Simulation summary

According to GW (G0W0 from PBE), BiAlO3 (space group P4mm, #99) has a calculated band gap of 2.8 eV.
According to r²SCAN+rVV10, HfPdSi (space group Pnma, #62) (P = 15 GPa) has a calculated band gap of 0.0 eV.
According to r²SCAN+D3(BJ), NaCuCl2 (space group P4/mmm, #123) has a calculated band gap of 0.8 eV.
According to GLLB-SC, BiScSe2Te (space group R3m) has a calculated band gap of 2.0 eV.
At the PBE0 level, AlB3N4 (space group P-6m2) (at 1.5 GPa) shows a calculated band gap of 4.1 eV.
According to GW (G0W0 from PBEsol), SnGe3Se4 (space group Pm, #6) (-1% [100] uniaxial strain) has a calculated band gap of 0.8 eV.
According to r2SCAN, W3Ta4 (space group R-3m, #166) has a calculated band gap of 0.0 eV.
At the PBE level, Li2TiF6 (space group P42/mnm, #136) (under biaxial strain of -4.5% in the (001) plane) shows a calculated band gap of 4.6 eV.